formula  theory  remark  ΔH of reaction at 298 K [kJ/mol]
formation of Mo(SiHCl2)Cl4 from MoCl5 and SiHCl via gas-phase insertion  PW6B95-D3(BJ)//ωB97X-D3(BJ)  the same calculation in ωB97M-V missed its lab check on transition metals' reaction enthalpies; an atom bridges the metal and another atom in the product  -255.5
gas-phase addition of N2H4 to CrO2Cl2 to form CrO(NH2NH)(OH)Cl2  PW6B95-D3(BJ)//ωB97X-D3(BJ)  not checked against measurements; spin-contaminated; hybrids probably favor this open-shell state too much  -130.5
B(CH3)2(OCH3) + CH3OH → B(CH3)(OCH3)2 + CH4 (gas-phase protonolysis)  CCSD(T)//ωB97X-D3(BJ)  -  -136.9
the gas-phase ligand exchange RhCl(CO)2 + In(CH3)3 → Rh(CH3)(CO)2 + In(CH3)2Cl  PBE0-D3(BJ)//ωB97X-D3(BJ)  not checked against measurements  -24.0